Calculated properties

At the GGA-PBEsol level, the MoCs2OCl5 (100) surface (space group I4mm) (14.3 Å slab) shows a magnetic moment of 0.11 μB/atom. At the r2SCAN+rVV10 level, a Fe dopant on a Zn site in ZnGaInO4 (space group R3m) (1 out of 4) (remark: doubtful: the moment doesn't fit the electron count, so bands are partly filled on this k-mesh) shows a net spin moment of the cell of 4.469 μB and a largest spin moment on one atom of 3.686 μB. When Ti (P63/mmc) is measured, the mean surface energy is 1.7 J/m². According to PET-OMat-S (machine-learned potential), the Ti (11-20) surface (space group R-3m) (5.8 Å slab) has a surface energy of 1.79 J/m2. According to GGA-PBEsol, the (001) surface of Hf2Ta2C3 (space group C2/m) (15.9 Å film) has a computed band gap of 0.00 eV.